First-principles data

With HISS, we obtain for Ge on Si's site near the interface of nitrided SiO2 on the polar faces of 4H-SiC (3.2 Å into the 4H-SiC from interface 1, the Si face, (0001), of 4H-SiC against nitrided SiO2) (remark: one site in one model; shallow levels aren't counted) a lowest-energy charge state throughout the 4H-SiC gap of 0.00 e.